First-principles data

1. AgAuS2 [C2/m]: HSE06 (remark: doubtful: it includes the strain energy of another functional's geometry) formation energy -0.08 eV/atom
2. LiNbO3-type magnesium titanium trioxide [#161], Br atom occupying an O lattice site, 1 of 24 replaced: vdW-DF-C09 (remark: doubtful: it includes the strain energy of another functional's geometry) substitution energy 6.05 eV
3. Cd2Zn2SeTe3 [P3m1], I substituting for Te (site 2 of 3), 1 in 12: LDA (remark: doubtful: it includes the strain energy of another functional's geometry) substitution energy 0.30 eV
4. TaTi3C4 [#65], neutral C self-interstitial, 32 atoms per supercell, pure elements as reference: rMS-RPBEl (remark: doubtful: it includes the strain energy of another functional's geometry) formation energy 4.45 eV
5. Y3Ag8 [C2/m]: MACE-MPA-0 (machine-learned potential) lowest optical phonon at the zone centre (negative if imaginary) 31.03 cm⁻¹
6. Ti2Ru3IrAl2 [P4/mmm], neutral Ru-on-Ti antisite, 32-atom cell: HSE06 density of states within about 0.4 eV of the Fermi level 0.266 states/eV per atom
7. ordered Cd0.5Hg0.5Te(11-20) slab [#156], 6.9 Å thin film: HSE06 electron affinity 3.65 eV
8. NiGa4Al [#140], Zn atom occupying a Ga lattice site, 1 of 16 replaced: r2SCAN (remark: doubtful) substitution energy 0.20 eV
9. YRh4NiGa2 [#123], neutral antisite Rh on the Ni sublattice, 32 atoms per supercell, pure elements as reference: r2SCAN formation energy 0.69 eV
10. Rb2SeBr4 [#139], I atom occupying a Br lattice site, 1 of 16 replaced: PET-OMat-S (machine-learned potential) substitution energy 0.44 eV
11. La6Co2N [C2/m]: PBEsol density of states within about 0.2 eV of the Fermi level 1.058 states/eV per atom, shear modulus (Hill average) 9.21 GPa, Young's modulus (Hill average) 24.80 GPa, Poisson's ratio (Hill average) 0.346, longitudinal speed of sound in a polycrystal 2.459 km/s, transverse speed of sound in a polycrystal 1.192 km/s
12. ordered GaSe0.25S0.75 [#187], Zn atom occupying a Ga lattice site (site 4 of 4), 1 of 24 replaced: rVV10 (remark: doubtful) net spin moment of the cell 0.123 μB, largest spin moment on one atom 0.013 μB
13. TaNbAgS4 [P3m1], sheet, 2 layers: HSE03+SOC computed band gap 0.00 eV
14. BaCaBi [#129]: HSE06 density of states within about 0.4 eV of the Fermi level 1.076 states/eV per atom, shear modulus (Hill average) 10.97 GPa, Young's modulus (Hill average) 28.16 GPa, elastic constant C11 42.56 GPa, elastic constant C12 16.71 GPa, elastic constant C13 13.08 GPa
15. ordered Zn0.5Hg0.5Se [#8]: PBEsol+D3 formation energy -0.39 eV/atom
16. Zr6AlAs2(10-10) slab [#189], 12.7 Å thin film: r²SCAN+D3(BJ) surface energy 2.05 J/m2
17. YFeF6 [C2/m], sheet, 1 layer: LDA computed band gap 1.60 eV
18. ordered Ge0.4Si0.6C [#44], 2D sheet, N = 2 layers: r²SCAN+rVV10 (remark: doubtful) cleavage energy 0.49 J/m2
19. Sr2AuCu [P21/m]: vdW-DF computed band gap 0.00 eV
20. NiBiSe(001) slab [#198], 9.2 Å thin film: r²SCAN+rVV10 surface energy 0.71 J/m2
21. TiRh2Al(100) slab [#139], 8.2 Å thin film: r2SCAN surface energy 2.34 J/m2
22. FeCo2Ni4 [#160]: MACE-MPA-0 (machine-learned potential) (remark: without LO-TO splitting) highest zone-center phonon 269 cm-1
23. InAlTe3(010) slab [#9], 12.9 Å thin film: TASK electron affinity 3.83 eV
24. caesium selenite (Cs2SeO3) [#164]: SevenNet-l3i5 (machine-learned potential) bulk modulus 21 GPa